Within HSE06, a neutral As vacancy in hexagonal ordered CaCuAs0.5Sb0.5 [P-6m2, No. 187] (24-atom cell) is found to have an electronic DOS in a window of about ±0.4 eV centered on the Fermi energy of 0.136 states/eV per atom.
Within HISS, Heusler Co2MnSi [Fm-3m, No. 225] is found to have an electronic DOS in a window of about ±0.4 eV centered on the Fermi energy of 0.365 states/eV per atom, a spin polarisation of the electronic states near the Fermi level of -21.21 % and a largest on-site spin moment of 3.651 μ_B. Experimentally, Co2MnSi (Fm-3m) has an ordered moment of 3.57 μB (Heusler, for Mn).
Within PBEsol, a (001)-oriented monoclinic InCuMg4 surface [C2/c, No. 15] (9.9 Å film) is found to have a vacuum work function of 3.6 eV.
a (10-10)-oriented trigonal Ni2H surface [P-3m1, No. 164] (10.9 Å film) was studied in HSE12s (remark: doubtful: it includes the strain energy of another functional's geometry), where its surface energy equals -1.9 J m-2.
Within r2SCAN, a (100)-oriented tetragonal RhScLaSi2 surface [I-4m2, No. 119] (4.2 Å film) (remark: doubtful) is found to have an electronic DOS in a window of about ±0.2 eV centered on the Fermi energy of 0.677 states/eV per atom.
Within optB88-vdW, Mo substituting for Nb in PtNb2Te6 [C2/m] (1 in 10) is found to have an electronic DOS in a window of about ±0.4 eV centered on the Fermi energy of 0.293 states/eV per atom.
A neutral O vacancy (3-fold site) in monoclinic InNaGe2O6 [C2/c, No. 15] (40-atom cell) was studied in HSE06, where its average nearest-neighbor outward relaxation at the defect site equals -0.298 angstrom and its maximum displacement of a host atom from its unrelaxed position equals 0.325 angstrom.
The (100) surface of BaVNiP2 [I-4m2] (3.9 Å film) was studied in HSE06, where its largest on-site spin moment equals 1.382 μ_B.
tetragonal VRb2Cl4Br2 [I4/mmm, No. 139] was studied in r²SCAN+D3(BJ)-ATM, where its calculated E_g equals 0.0 eV.
Within r2SCAN, Ta2NbHfO8 [Pmmm] is found to have a ΔE_f of -3.1 eV per atom.
Cs substituting for Ba in BaGe6 [P21/m] (1 in 4) was studied in r2SCAN, where its lattice parameter a equals 4.707 angstrom, its lattice parameter b equals 12.71 angstrom, its unit-cell edge length c equals 5.954 angstrom, its average distance from the dopant site to its 18 nearest neighbors equals 3.653 angstrom and its change in average atomic volume equals 1.323 %.
Within MACE-MPA-0 (machine-learned potential), a Cl substitutional on S in hexagonal ordered Hf2Se0.5S0.5 [P-6m2, No. 187] (1 in 4) is found to have a ΔE_sub of 1.3 eV.